Computed values

Compound & Symmetry & Case & Theory & Remark & Result \\
\hline
ordered Sc$_{0.25}$In$_{0.75}$N & Pm$\bar{3}$m, #221 & (001) in-plane biaxial strain of -1.5% & MACE-MPA-0+D3(BJ) (machine-learned potential) & - & wavenumber of the lowest-lying optical phonon at the Brillouin zone centre (negative if imaginary) 107.1 cm-1 \\
CuAl$_2$ & P$\bar{3}$m1, #164 & under biaxial strain of +4.5% in the (11$\bar{2}$0) plane, other dimensions fixed & EAM (force field) & doubtful: it relaxed to a cell whose proportions differ from the given one's by over 8% & wavenumber of the lowest-lying optical phonon at the Brillouin zone centre (negative if imaginary) 75.18 cm-1 \\
ordered HTa$_{0.5}$Nb$_{0.5}$O$_3$ & R3, #146 & - & SevenNet-0 (machine-learned potential) & - & wavenumber of the lowest-lying optical phonon at the Brillouin zone centre (negative if imaginary) -1659 cm-1 \\
ScInAl2N4 & I-4 & -1% biaxial strain in the (001) plane & PBE & - & wavenumber of the lowest-lying optical phonon at the Brillouin zone centre (negative if imaginary) 181.6 cm-1; one-third of the trace of the high-frequency dielectric tensor 5.991; orientationally averaged refractive index in the long-wavelength limit 2.448; n$_e$ − n$_o$ -0.056 \\
FeLiP & P4/nmm, #129 & - & PET-MAD-S 1.6 (machine-learned potential) & - & wavenumber of the lowest-lying optical phonon at the Brillouin zone centre (negative if imaginary) 248.4 cm-1 \\
ordered AlSe$_{0.75}$S$_{0.25}$ & P3m1, #156 & - & LDA & - & wavenumber of the lowest-lying optical phonon at the Brillouin zone centre (negative if imaginary) 20.80 cm-1 \\
AlSc$_2$N$_3$ & P$\bar{3}$m1, #164 & P = 3 GPa & PBEsol & - & wavenumber of the lowest-lying optical phonon at the Brillouin zone centre (negative if imaginary) 194.8 cm-1 \\
AlAg & Pmmn, #59 & - & MACE-MPA-0 (machine-learned potential) & - & wavenumber of the lowest-lying optical phonon at the Brillouin zone centre (negative if imaginary) 81.89 cm-1 \\